DFT results

Q: What does HSE06 hybrid DFT give for a vacancy of In in bixbyite In2O3 (space group Ia-3) (on the In site with 6 O neighbours at a mean 2.19 Å, net spin 2 μB at charge +1 and 1 μB at charge 0) (remark: the same atoms are lower as another defect; the host also self-traps holes; such energies were too low in their lab check)?
A: The vertical optical transition energy for hole ionization at q = +1 is 1.94 eV.

Q: What does ωB97M-V//ωB97X-D3(BJ) give for the dissociation of gas-phase CH2Cl⁺ into CHCl⁺ and H (remark: not checked against measurements)?
A: The dissociation energy at 0 K is 4.77 eV.

Q: What does r2SCAN meta-GGA give for oxygen interstitial defect in amorphous In-Ga-Zn oxide of metal composition In:Ga:Zn = 2:1:1 (site relaxing to a peroxide at q = 0, d(O–In) = 2.25, 2.34 Å on the first O and 2.23, 2.29, 2.30 Å on the second) (remark: a learned potential made the glass; not checked against measurements, and a related check on crystals missed; the RPA puts such levels lower in energy; one site in one model)?
A: The transition level (2-/0) below Ec is 0.56 eV.

Task: estimate the transition-state theory on r²SCAN+rVV10 result for the reaction MoO2Cl2 → MoO2Cl* + Cl* at a full inhibitor layer of acetic acid (bound by AcOH → C2H3O* + O* + ½ H2; 3.9 per nm²), less one molecule per cell, on Mo(110) (clean surface) (A = 1.54 nm², P = 10 Pa) (remark: not checked against measurements; with estimated vibrations).
Answer: log10 of the frequency factor for reaction of the adsorbed molecule in s⁻¹ at 400 °C 13.2 and base-10 logarithm of the unimolecular rate constant from the adsorbed state in s⁻¹ at 400 °C 11.7

Task: estimate the transition-state theory on rev-vdW-DF2//r²SCAN+rVV10 result for the reaction [C2H2N3]* + Mo(CO)6 → [C2H2N3]Mo(CO)5* + CO at a full inhibitor layer of 1,2,4-triazole (bound by triazole + NH2* → C2H2N3* + NH3; 3.4 per nm²) on a-Si3N4 slab terminated by NH2 (4.3 nm⁻²) and NH (4.3 nm⁻²) (A = 1.16 nm², P = 10 Pa) (remark: not checked against measurements; its edge-sharing tetrahedra may be unusually reactive; one patch of a glass that a learned potential made; the slab has a lower form; with estimated vibrations).
Answer: Arrhenius activation energy of the surface reaction starting from the adsorbed state at 250 °C 1.28 eV, base-10 logarithm of the unimolecular rate constant from the adsorbed state in s⁻¹ at 250 °C 0.7, log kb (base 10, backward reaction, s⁻¹) at 250 °C 6.3 and log10 γ (γ = reaction probability per collision) at 250 °C -11.7

Task: estimate the scalar-relativistic r²SCAN result for an isolated pair of neutral H and W atoms (lowest electronic state found, spin-unrestricted).
Answer: twice the total spin projection (2S_z) at 0.3 Å 5, twice the total spin projection (2S_z) at 0.35 Å 5, twice the total spin projection (2S_z) at 0.4 Å 5, twice the total spin projection (2S_z) at 0.45 Å 5, twice the total spin projection (2S_z) at 0.5 Å 5 and twice the total spin projection (2S_z) at 0.6 Å 5

Q: What does optB88-vdW//rev-vdW-DF2 give for the reaction SiHCH3* → CH3* + SiH* on Si-terminated CoSi2(111) (remark: not checked against measurements)?
A: The reaction energy at infinite separation of the adsorbed species is 0.20 eV.

Q: What does RPBE ΔSCF on r²SCAN+rVV10 geometries give for an As atom (bonded to 3 C) of gaseous trimethylarsine (AsMe3) (free gas-phase molecule) (remark: its lab check passed, but lacked some of these elements; its calibration, in a metal, may not carry over)?
A: The As 3d5/2 ionization potential (IP, relative to vacuum, aligned to one experimental line) is 47.68 eV.

Q: What does HSE06 hybrid DFT give for oxygen vacancy (V_O) close to the interface between amorphous Al2O3 and amorphous In3GaZn2O8 (at a depth of 1.1 Å in amorphous In3GaZn2O8 from interface 1, with 1 Ga, 1 In and 1 Zn nearest neighbors) (remark: one site in one model; one charge is only metastable; the glass itself may hold the carrier; includes a wider rearrangement of the stack; not converged with the cell's size; a lower structure may be missing; this method missed its lab check)?
A: The (+2/0) charge transition level above the VBM of amorphous Al2O3 is 2.83 eV and the energy from the +2/0 transition level up to the amorphous Al2O3 CBM is 2.60 eV.

Task: estimate the rev-vdW-DF2 result for CH3C(O)CHC(CH2)O* on Si-precovered Ru(0001), 15.7 Si nm⁻² (1.59 nm² surface supercell) (remark: this method missed its lab check on clean surfaces; the search may have missed a lower arrangement of the layer; the clean surface's cell may differ in width).
Answer: ΔE_ads relative to the clean surface (positive = weaker adsorption) -0.38 eV

Q: What does LAK on r²SCAN geometries give for an O atom (bonded to 2 In, 1 Ga and 1 Zn; 3.40 Å from the defect) at an O vacancy (charge 0; the missing O was bonded to 2 In and 1 Ga; nearest metals Ga at 1.9 Å, In at 1.9 Å, In at 2.4 Å, Zn at 3.3 Å and Zn at 3.4 Å) in low-density amorphous InGaZnO4 (4.75 g/cm³) (remark: such values missed their lab check; a learned potential made the glass; the structure isn't a minimum in HSE06)?
A: The C_Q (e²qQ/h) of ¹⁷O is 1.07 MHz.

Q: What does binary-encounter-Bethe (BEB) theory on Hartree-Fock orbitals with an ωB97M-V threshold give for gaseous In(CF3)2 (name: bis(trifluoromethyl)indium) (remark: not checked against measurements)?
A: The total electron ionization cross section at 70 eV is 10.9 Å², the total electron ionization cross section at 100 eV is 11.8 Å², the total electron ionization cross section at 200 eV is 11.1 Å², the total electron ionization cross section at 500 eV is 7.46 Å² and the total electron ionization cross section at 1000 eV is 4.80 Å².

Task: estimate the rev-vdW-DF2//r²SCAN+rVV10 result for the reaction Ru(EtCp)2 → Ru(EtCp)* + EtCp* (Ru(EtCp)2 = bis(ethylcyclopentadienyl)ruthenium) on Cu(111) (clean surface) (0.88 nm² surface unit cell) (remark: r2SCAN+rVV10 missed its lab check on barriers; from a constrained structure, not a true saddle).
Answer: activation barrier relative to the adsorbed state 0.98 eV and energy of the transition state with respect to the separated reactants 0.10 eV

Q: What does r²SCAN on r²SCAN+rVV10 geometries give for a C atom (in C2H6Pt; bonded to 3 H and Pt; one of 2 alike) of reacted Pt(MeCp)Me3 (split into C8H13Pt (on Si) and CH3 (on Si)) on clean Si(100)-p(2×2) with buckled dimers (adsorbate coverage of 0.85 per nm²) (remark: other products may be lower)?
A: The ground-state q_Bader(C) is -0.14 e, the Q_Bader of C (final state, incl. core-hole charge) is -1.07 e, the extra electrons in the adsorbate's Bader volumes with the core hole relative to the ground state (overestimate of charge transfer) is 0.51 and the range (max − min) of C 1s shifts over like atoms in the initial-state approximation is 0.30 eV.

Q: What does r²SCAN+rVV10//rev-vdW-DF2 give for the decomposition of the OH adsorbate to H and O adatoms on aluminum-terminated theta-CuAl2(001) (remark: not checked against measurements)?
A: The reaction energy at infinite separation of the adsorbed species is -0.54 eV.

Q: What does DD-PBE0 on HSE06 geometries give for the vacancy-N pair (VSi–NC) in 4H-SiC (4H polytype, charge 0, spin 3/2, on the hexagonal site of C and the quasi-cubic site of Si, about Cs symmetry, nucleus: Si with 4 C at 1.84 to 1.89 Å, 1.84 Å from the atom with the most spin, mean of 2 alike) (remark: a state with opposed spins is lower; not HSE06's ground state)?
A: The ∫(ρ↑ − ρ↓) dV over the atom's Voronoi cell is 0.010 electrons.

Q: What does RPBE give for lithium tantalum oxide (LiTaO3) (space group R3c, no. 161) (LiNbO3-type phase, stretched in the [10-11] direction under uniaxial stress conditions) (remark: the structure may change to another form before the highest stress; past the first instability in r2SCAN)?
A: The tensile Cauchy stress σ at a strain of 13.1% is 8.88 GPa, the tensile Cauchy stress σ at a strain of 13.8% is 9.08 GPa, the tensile Cauchy stress σ at a strain of 15% is 9.30 GPa, the tensile Cauchy stress σ at a strain of 16% is 9.46 GPa, the tensile Cauchy stress σ at a strain of 17.5% is 9.24 GPa and the tensile Cauchy stress σ at a strain of 20% is 8.41 GPa.

Task: estimate the rev-vdW-DF2 result for adsorption structure of PH3 on unterminated cubic TaN(100), distorted (molecularly adsorbed at 0.65 per nm²) (remark: the thin slab distorts; the surface is metastable, as it has a lower form).
Answer: shortest P(adsorbate)-Ta(surface) bond length 2.58 Å

Task: estimate the DFT (PBEsol) result for a C interstitial defect (C_i) in α-Al2O3 (space group R-3c, no. 167) (q = +4).
Answer: smallest eigenvalue of the on-site force-constant matrix of C 21.5 eV/Å², C self-force constant in the principal direction of intermediate stiffness 71.1 eV/Å² and largest eigenvalue of the on-site force-constant matrix of C 71.1 eV/Å²

Task: estimate the B3LYP-D4/C-PCM result for the second transition state in the aqueous cleavage of the Zn-O bond of Zn(OH)(H2O)2-OIn(OH)2(H2O) (a cluster model of an oxide of In, Ga, Zn or Sn, such as IGZO or ITO) by HF with H3O⁺ (3 further explicit waters, etchant at 1 mol/L, its parts already together, a path on which the metal first binds the new group; at this point: Zn-O breaks).
Answer: d(Zn–O) for the bond to the leaving group 3.273 Å and magnitude of the imaginary wavenumber 43 cm⁻¹

Task: estimate the r²SCAN on r²SCAN+rVV10 geometries result for a slab model of the orthorhombic Pca21 ZrO2 (111) surface (free-standing, 5 cation layers) (polar direction c, surface excess of 1 O per 46 Å² on each side, as peroxo species) (remark: not checked against measurements).
Answer: bulk energy difference ΔE, parent phase minus monoclinic (P21/c) phase 50.0 meV per cation

Q: What does PBE0-D3(BJ) on r²SCAN+rVV10 geometries give for one CH4 molecule in PSG with a cation fraction P/(P + Si) of 1/9 (model Si32P4O74) (bottleneck of one cell, d(center–nearest atom) = 2.08 Å in the unperturbed host, guest–host d_min = 2.08 Å for H···O) (remark: not checked against measurements; the glass is a bond-switching model)?
A: The ETS − E_gas for permeation (TS: highest point of the easiest path through the glass, gas: free-gas reference state) is 1.12 eV and the activation energy for diffusion, from the most stable site to the top of the easiest path through the glass is 1.47 eV.

Q: What does DFT (PBEsol) give for a perovskite superlattice with SrTiO3 and CaTiO3 layered parallel to the (111) plane (3 and 1 cation planes in turn, stress-free, space group R3, pseudocubic axes a ≤ b ≤ c, single domain at 0 K and fixed strain) (remark: the same calculation in r2SCAN+rVV10 missed its lab check; functionals disagree over twofold along one direction; functionals disagree on how polar it is; the cell is polar, so this may be a frozen ferroelectric's response; omits the quantum motion that keeps real SrTiO3 non-polar)?
A: The minimum eigenvalue of the total (electronic + ionic) dielectric tensor is 84.6, the middle principal value of the diagonalised static permittivity tensor is 131 and the largest principal component of the total (electronic + ionic) static dielectric tensor is 134.

Q: What does HSE06 on r²SCAN geometries give for a Ga atom (bonded to 5 O; 3.96 Å from the defect) at interstitial H (charge +1; as a hydroxyl; nearest metals Ga at 2.3 Å, Ga at 2.4 Å, Ga at 2.4 Å, Ga at 2.8 Å and Ga at 3.0 Å) in Ga2O3 (amorphous) (remark: such values missed their lab check; a learned potential made the glass; the sign means little, as η is near 1)?
A: The ⁷¹Ga QCC (C_Q) is 9.8 MHz.

Q: What does DFT (PBEsol) give for a 6-atom Ru cluster on bare Ti-terminated TiN(111) (lowest-energy structure found, unreacted with the surface) (remark: the same calculation in r2SCAN+rVV10 missed its lab check; includes a change of the slab's own moment; a much lower form may have been missed; a larger cell may hold a lower, longer shape; the program warned about an electronic state; the slab's magnetism may be an artefact)?
A: The energy gain per atom on clustering of isolated adatoms (positive if clustering is favorable) is 0.01 eV and the dissociation energy for loss of one atom as an isolated adatom is 0.23 eV.

Task: estimate the r²SCAN+rVV10 result for a t-Hf0.5Zr0.5O2 (110) slab in vacuum (P42/nmc, 4 cation layers) ((a, b, c) = (3.6, 3.6, 5.2) Å for indexing, Hf/Zr/Hf/Zr plane sequence, bare slab, symmetry-restricted) (remark: not checked against measurements; keeps its phase only while its symmetry is held).
Answer: effective coordination number in cation layer 1 from the surface, averaged over both faces 5.0 and effective coordination number in cation layer 2 from the surface, averaged over both faces 6.2

Task: estimate the RPBE//rev-vdW-DF2 result for an adlayer of acac on Si-terminated PtSi(011) (axes b < a < c) (1.58 nm² cell, acac: acetylacetonate) (remark: not checked against measurements; the program warned about an electronic state).
Answer: Ē_f per adsorbate (θ = 2.5 nm⁻², zero of energy: CH4(g), H2O(g), H2(g)) 5.41 eV

Q: What does RPBE give for C (space group Fd-3m) (in shear on (111) along [11-2], other stresses relaxed)?
A: The Cauchy shear stress at 21% shear strain is 76.9 GPa, the Cauchy shear stress at 24.5% shear strain is 83.0 GPa, the Cauchy shear stress at 28% shear strain is 87.3 GPa, the Cauchy shear stress at 30.4% shear strain is 89.1 GPa, the Cauchy shear stress at 31.5% shear strain is 89.1 GPa and the Cauchy shear stress at 32.4% shear strain is 88.4 GPa.

Q: What does r2SCAN meta-GGA give for a Zn atom (bonded to 5 O; to 4 O without the defect; 2.66 Å from the defect) at interstitial H (charge -1; as a hydroxyl; nearest metals In at 2.6 Å, In at 2.6 Å, Zn at 2.7 Å, In at 2.8 Å and In at 2.8 Å) in amorphous mixed oxide of indium, gallium and zinc in the atomic proportions 4:1:1 (remark: such values missed their lab check; a learned potential made the glass; metals trap two of the electrons, and in HSE06 such forms are almost never as stable as charge +1)?
A: The nuclear quadrupole coupling constant C_Q of ⁶⁷Zn is 29.6 MHz and the asymmetry ηQ of the quadrupole coupling tensor is 0.40.

Task: estimate the B3LYP-D4/C-PCM with no outer waters result for [Ni(C2H3N3)2(H2O)4]²⁺ dissolved in water (octahedral, triplet, ligand bound by 2 ring N, protonated at ring N ×2; ligand, in any protonation state: 1,2,4-triazole).
Answer: Ni–N(ring) bond length 2.058 Å, distance from Ni to the nearest coordinated water oxygen 2.109 Å and maximum Ni–O(water) bond length 2.129 Å

Task: estimate the transition-state theory on HSE06-D3(BJ)//r²SCAN+rVV10 with a CCSD(T) cluster correction result for the reaction AsH3(g) → AsH2* + H* (dissociative adsorption) at two bonded surface atoms (bare Ge and bare Ge) on hydrogen-passivated silicon (110) surface outside the reaction site (surface cell area 1.25 nm²) (remark: r2SCAN+rVV10 missed its lab check on barriers).
Answer: log10 of the reaction rate per free site in s⁻¹ from the gas at 1 Torr and 400 °C 1.7, log10 of the reaction rate per free site in s⁻¹ from the gas at 1 Torr and 600 °C 1.9, log10 of the reaction rate per free site in s⁻¹ from the gas at 1 Torr and 800 °C 2.1, log10 of the reaction rate per free site in s⁻¹ from the gas at 1 Torr and 1000 °C 2.3, lg(k/s⁻¹), adsorbed state → TS, at 400 °C 7.3 and lg(k/s⁻¹), adsorbed state → TS, at 600 °C 8.5

Q: What does r²SCAN+rVV10 give for one H2O molecule in fluorosilicate glass (SiOF) with 7% F (modelled as Si36F8O68) (at one cell's bottleneck, in a ring of 8 Si and 8 O atoms, centred 2.32 Å from the nearest atom of the undisturbed glass, closest contact H to O 1.85 Å, at the transition state) (remark: the glass is a bond-switching model)?
A: The net Bader charge on the molecule is 0.00 e, the internuclear distance of the longest bond in the molecule is 0.967 Å, the largest atomic displacement u_max (glass atoms only) is 0.33 Å and the strain energy E_strain of the host glass is 0.22 eV.